Computed values

At the LAK on r2SCAN geometries level, an O atom (bonded to 2 In and 1 Ga; to 3 In and 1 Ga without the defect; 2.84 Å from the defect) at an O vacancy holding one H (charge +1; as H on metal; the missing O was bonded to 2 In and 2 Zn; nearest metals Zn at 1.7 Å, Zn at 2.0 Å, In at 2.1 Å, In at 3.0 Å and In at 3.5 Å) in amorphous InGaZnO4 (cooled at 270 K/ps) (remark: such values missed their lab check; a learned potential made the glass) shows a ¹⁷O quadrupole coupling C_Q (eQV_zz/h) of 4.21 MHz.